DFT results

At the PET-OMat-S (machine-learned potential) level, HfNi<sub>2</sub>Cu (space group I4/mmm) shows a ΔE<sub>f</sub> of -0.37 eV/atom. According to PET-MAD-S 1.6 (machine-learned potential), PdNb<sub>2</sub>S<sub>3</sub>Se<sub>3</sub> (space group Cm) (remark: doubtful: it includes the strain energy of another functional's geometry) has a ΔE<sub>f</sub> of -0.90 eV/atom. At the r²SCAN level, Ca<sub>3</sub>CoMnO<sub>6</sub> (space group R-3c) shows a ΔE<sub>f</sub> of -2.60 eV/atom. At the GGA-PBEsol level, Au<sub>2</sub>LiPO<sub>4</sub> (space group I-4) shows a ΔE<sub>f</sub> of -1.21 eV/atom. According to WC, Sr<sub>2</sub>ZnPBi (space group Cmc2<sub>1</sub>) (remark: doubtful: it includes the strain energy of another functional's geometry) has a ΔE<sub>f</sub> of -0.82 eV/atom. According to DFT-LDA, Cd3Hg2Zn2S7 (space group R3m) (remark: doubtful: it includes the strain energy of another functional's geometry) has a ΔE<sub>f</sub> of -0.59 eV/atom. According to r²SCAN, In<sub>4</sub>AlAs<sub>3</sub>Sb<sub>2</sub> (space group R3m) has a ΔE<sub>f</sub> of -0.31 eV/atom. At the PET-OMAD-S (machine-learned potential) level, In<sub>2</sub>Ga<sub>2</sub>Al<sub>3</sub>N<sub>7</sub> (space group Cm) shows a ΔE<sub>f</sub> of -0.78 eV/atom. According to LAK, MgRuO<sub>4</sub> (space group I4<sub>1</sub>/a) (remark: doubtful: it includes the strain energy of another functional's geometry) has a ΔE<sub>f</sub> of -1.63 eV/atom. According to PET-OMAD-S (machine-learned potential), Ru<sub>2</sub>PtGa<sub>3</sub> (space group P4/mmm) has a ΔE<sub>f</sub> of -0.45 eV/atom. At the PET-OMat-S (machine-learned potential) level, NiAuIn<sub>4</sub> (space group P4/mmm) shows a ΔE<sub>f</sub> of -0.19 eV/atom. According to r²SCAN, Sr6Pt2Pd (space group P-31m) has a ΔE<sub>f</sub> of -0.61 eV/atom. At the SevenNet-0 (machine-learned potential) level, V3MoB4 (space group Pm) shows a ΔE<sub>f</sub> of -0.78 eV/atom. At the GGA-PBEsol level, Sc<sub>3</sub>AuIn<sub>2</sub> (space group P4/mmm) shows a ΔE<sub>f</sub> of -0.61 eV/atom. At the GGA-PBEsol level, Mg<sub>3</sub>DyY<sub>2</sub>ZnSi<sub>2</sub> (space group Amm2) shows a ΔE<sub>f</sub> of -0.55 eV/atom. At the GGA-PBEsol level, Ir<sub>5</sub>Al<sub>6</sub> (space group Immm) shows a ΔE<sub>f</sub> of -0.87 eV/atom. At the rev-vdW-DF2 level, Zr<sub>3</sub>S<sub>2</sub>Te<sub>3</sub>Se (space group P1) shows a ΔE<sub>f</sub> of -1.23 eV/atom. At the GGA-PBEsol level, Sc<sub>2</sub>AuAl<sub>3</sub> (space group P6<sub>3</sub>/mmc) shows a ΔE<sub>f</sub> of -0.64 eV/atom. At the r2SCAN+D3(BJ) level, TiSn<sub>2</sub>TaS<sub>8</sub> (space group P2/m) shows a ΔE<sub>f</sub> of -0.96 eV/atom. According to BEEF-vdW, Sc<sub>6</sub>Ru<sub>5</sub> (space group Immm) has a ΔE<sub>f</sub> of -0.49 eV/atom. According to SevenNet-0 (machine-learned potential), Mg<sub>4</sub>PdPtH<sub>8</sub> (space group Cmmm) has a ΔE<sub>f</sub> of -0.23 eV/atom. According to PET-OMat-S (machine-learned potential), Y8IrZn2 (space group C2/m) has a ΔE<sub>f</sub> of -0.30 eV/atom. At the r²SCAN level, Sc<sub>4</sub>TiAs<sub>5</sub> (space group I4/m) shows a ΔE<sub>f</sub> of -1.48 eV/atom. At the PET-MAD-S 1.6 (machine-learned potential) level, CaMg3CuSe5 (space group Imm2) shows a ΔE<sub>f</sub> of -1.28 eV/atom. At the r²SCAN level, Ta<sub>11</sub>NbSe<sub>48</sub>I<sub>4</sub> (space group P2) shows a ΔE<sub>f</sub> of -0.62 eV/atom. At the N12 level, NaTiAlTaO6 (space group R3) shows a ΔE<sub>f</sub> of -2.61 eV/atom. According to r²SCAN, YAu<sub>2</sub>In (space group P6<sub>3</sub>/mmc) has a ΔE<sub>f</sub> of -0.78 eV/atom. According to r2SCAN+SOC, Sc<sub>2</sub>PtSn (space group P2<sub>1</sub>/m) (remark: doubtful: it includes the strain energy of another functional's geometry) has a ΔE<sub>f</sub> of -1.05 eV/atom. According to BEEF-vdW, Y<sub>6</sub>AuAg<sub>5</sub> (space group P2/m) (remark: doubtful: it includes the strain energy of another functional's geometry) has a ΔE<sub>f</sub> of -0.40 eV/atom. According to PET-MAD-S 1.6 (machine-learned potential), Tl<sub>3</sub>In<sub>3</sub>Ga<sub>2</sub>C<sub>6</sub> (space group Pm) has a ΔE<sub>f</sub> of 1.08 eV/atom. At the GGA-PBEsol level, Cr<sub>3</sub>MoB<sub>4</sub> (space group Cm) shows a ΔE<sub>f</sub> of -0.53 eV/atom. At the MACE-MPA-0 (machine-learned potential) level, Zr<sub>5</sub>AgIn<sub>4</sub> (space group P4/mmm) shows a ΔE<sub>f</sub> of -0.27 eV/atom.